1. manganese palladium telluride MnPdTe₄ (space group C2/m): r²SCAN density of states within about 0.2 eV of the Fermi level 0.430 states/eV per atom, spin polarisation near the Fermi level 27.20 %, largest spin moment on one atom 3.769 μB
2. calcium rhodium iron oxide Ca₃RhFeO₆ (space group R3̄c), neutral Fe on the Rh site, 44-atom supercell, referenced to the pure elements: HSE06 formation energy -1.38 eV
3. intermetallic Fe₂IrRh₆ (space group C2/m): PBEsol net magnetic moment 0.59 μB/atom
4. Sc₄AsSe₄ (space group I4/m), (110) surface, film thickness 6.0 Å: vdW-DF-cx density of states within about 0.2 eV of the Fermi level 0.644 states/eV per atom
5. Pb₃CdS₂Se₂ (space group R3̄m), (112̄0) surface, film thickness 8.3 Å: HISS+SOC calculated band gap 2.00 eV
6. scandium manganese carbide Sc₃MnC₃ (space group Cmcm): HSE06 calculated band gap 0.00 eV
7. intermetallic Mg₅In₂Ga (space group C2/m), neutral vacancy on the Mg sublattice (next to 4 Ga and 8 Mg), 32-atom supercell, referenced to the pure elements: LDA (remark: doubtful: it includes the strain energy of another functional's geometry) formation energy 0.51 eV
8. InSb₂Se (space group P1̄), (100) surface, film thickness 8.0 Å: HSE06 ionization energy 5.19 eV